Simulation summary

Within HSE, N on O's site in amorphous In-Ga-Zn oxide (In:Ga:Zn = 1:1:4) (at an O site originally bonded to Ga at 1.82 Å, Zn at 1.89 Å, Zn at 1.92 Å, Fermi level at the conduction band minimum, against ½N2 and ½O2) (remark: a learned potential made the glass; not checked against measurements, and a related check on crystals missed; a single hole may be bound too weakly; one site in one model) is found to have an E_form, charge state 0 of 4.40 eV. Within r²SCAN, an interstitially incorporated H2 molecule in amorphous-phase Ga2O3 (averaged over sites adjacent to voids, EF at the CBM, relative to H2 gas) (remark: a learned potential made the glass; not checked against measurements) is found to have a formation energy of the 0 charge state without dissociation of H2 of 0.12 eV.